Computed values

Rb2InIrTe2S2 (R-3m) / r²SCAN+rVV10 / net spin moment: 0.00 Bohr magnetons per atom
BaNb2O6 (Fd-3m) / r2SCAN meta-GGA / net spin moment: 0.00 Bohr magnetons per atom